DFT results

* orthorhombic WCoP [#62], -2.4% biaxial strain in the (001) plane: DFT (PBE) distance from cobalt to the furthest atom in its first coordination sphere 2.321 Å, strain along the (001) plane normal 2.157 %
* Ir5Co3Al8 [Amm2]: DFT-LDA distance from cobalt to the furthest atom in its first coordination sphere 2.944 Å
* LaCoAl4 [Pmma], -1.6% uniaxial strain along [001]: DFT (PBEsol) distance from cobalt to the furthest atom in its first coordination sphere 2.560 Å, mean transverse strain ε_trans 0.332 %
* orthorhombic Co₂FeWP₂ [#26], -3% biaxial strain in the (001) plane: DFT (PBE) distance from cobalt to the furthest atom in its first coordination sphere 2.274 Å, strain along the (001) plane normal 3.429 %